DFT results

## AuCu3-type Pd3Mg
r2SCAN results
lowest optical phonon at the zone centre (negative if imaginary): 133.6 cm⁻¹

## Cs2TlLaCl6 (Fm-3m)
PET-MAD-S 1.6 (machine-learned potential) results
lowest optical phonon at the zone centre (negative if imaginary): -46.61 cm⁻¹

## Mg2PdAl (F-43m)
PET-MAD-S 1.6 (machine-learned potential) results
lowest optical phonon at the zone centre (negative if imaginary): 120.7 cm⁻¹

## zirconium silicon sulfide (ZrSiS) (P4/nmm), +2.4% (001) biaxial strain
PBE results
lowest optical phonon at the zone centre (negative if imaginary): 118.4 cm⁻¹

## Co3GeSi4 (R3)
MACE-MPA-0 (machine-learned potential) results
remark: doubtful: it relaxed to a cell whose proportions differ from the given one's by over 8%
lowest optical phonon at the zone centre (negative if imaginary): 36.94 cm⁻¹

## InGaAs2 (P3m1), +1.5% biaxial strain in the (11-20) plane, other dimensions held
r2SCAN results
lowest optical phonon at the zone centre (negative if imaginary): 49.41 cm⁻¹

## ScAl3C3 (scandium aluminum carbide) (P63/mmc), -1% uniaxial deformation along [0001]
r2SCAN results
lowest optical phonon at the zone centre (negative if imaginary): 51.74 cm⁻¹

## PtCu2Al intermetallic (Cmmm)
SevenNet-l3i5 (machine-learned potential) results
lowest optical phonon at the zone centre (negative if imaginary): 84.84 cm⁻¹

## Sr2NbSnO6 (strontium niobium tin oxide) (P4/m)
MACE-MPA-0 (machine-learned potential) results
lowest optical phonon at the zone centre (negative if imaginary): 24.49 cm⁻¹

## PtPdSi2 (platinum palladium silicide) (P21/m), -3% (010) biaxial strain
PET-OMat-S (machine-learned potential) results
lowest optical phonon at the zone centre (negative if imaginary): 35.87 cm⁻¹

## Ge2ZrTiO6 (P4mm)
MACE-MPA-0 (machine-learned potential) results
lowest optical phonon at the zone centre (negative if imaginary): -158.1 cm⁻¹

## SrAlGe (strontium aluminum germanide) (P-6m2)
PBEsol results
remark: doubtful: the smearing may have much effect on the result
lowest optical phonon at the zone centre (negative if imaginary): 56.43 cm⁻¹

## AgCo (Pmmn), on the lattice of AgAl
MACE-MPA-0 (machine-learned potential) results
lowest optical phonon at the zone centre (negative if imaginary): -51.55 cm⁻¹

## rock-salt sodium bromide (Fm-3m), +3% axial strain along [001] at fixed cross-section
PBEsol+D3(BJ) results
lowest optical phonon at the zone centre (negative if imaginary): 122.0 cm⁻¹
mean electronic relative permittivity: 2.974
long-wavelength refractive index (mean over directions): 1.724
birefringence (extraordinary less ordinary index): 0.003
experimental value: unstrained NaBr (Fm-3m): electronic permittivity = 2.6 (table mostly at 300 K), refractive index = 1.642 (at 589 nm)

## dhcp palladium
PET-OMAD-S (machine-learned potential) results
lowest optical phonon at the zone centre (negative if imaginary): 51.84 cm⁻¹

## CsInBrF2 (Imm2)
PBE results
lowest optical phonon at the zone centre (negative if imaginary): -26.97 cm⁻¹
mean electronic relative permittivity: 3.099